Ru(0001)-p(2×2)-O (θ = 1/4, hcp sites), surface Ru atom (bonded to 9 Ru, and to N of the adsorbate; 1.1 Å below the adsorbate-free surface's top heavy atom; one of 2 alike) beside intact adsorbed Hf(NMe2)4, adsorbate coverage of 0.99 per nm² by r2SCAN ΔSCF on r2SCAN+rVV10 geometries (remark: its lab check passed, but had no case like this) → Ru 3d5/2 core-level binding energy (CLBE, Fermi-level reference, aligned to one measured peak) 279.67 eV, Ru 3d5/2 relative binding energy (substrate line set to zero) -0.33 eV, initial-state contribution to the substrate-referenced ruthenium 3d5/2 binding-energy shift -0.27 eV, ΔBE_final(Ru 3d5/2) vs. substrate peak -0.06 eV